Task: estimate the r2SCAN result for Cu₂Si (No. 71).
Answer: electron-phonon coupling constant λ 0.456 and average distance an electron travels between collisions at room temperature 11.04 nm

Task: estimate the PBEsol result for Ta₂Nb₂CN (No. 44) (cell parameters taken from Ta₂Mo₂CN).
Answer: electron-phonon coupling constant λ 0.995 and average distance an electron travels between collisions at room temperature 1.982 nm

Task: estimate the PBEsol result for Ca₄Au (No. 221) (cell parameters taken from Ca₄Ni).
Answer: electron-phonon coupling constant λ 0.146 and average distance an electron travels between collisions at room temperature 15.00 nm

Task: estimate the r2SCAN result for TiRuAuPt (No. 47) (cell parameters taken from TiRuIrPt).
Answer: electron-phonon coupling constant λ 0.371 and average distance an electron travels between collisions at room temperature 5.530 nm

Task: estimate the PBEsol result for PtGe₂ (No. 58).
Answer: electron-phonon coupling constant λ 0.406 and average distance an electron travels between collisions at room temperature 7.618 nm

Task: estimate the r2SCAN result for CaAg2In (Fm-3m) (on the lattice of YAg2In) (remark: doubtful).
Answer: electron-phonon coupling constant λ 0.625 and average distance an electron travels between collisions at room temperature 7.328 nm

Task: estimate the r2SCAN result for cubic TiAl₃.
Answer: electron-phonon coupling constant λ 0.328 and average distance an electron travels between collisions at room temperature 9.368 nm

Q: What does PBEsol give for OsO₂ (No. 136) (strained +1.8% in shear between [110] and [001])?
A: The electron-phonon coupling constant λ is 0.510 and the average distance an electron travels between collisions at room temperature is 6.537 nm.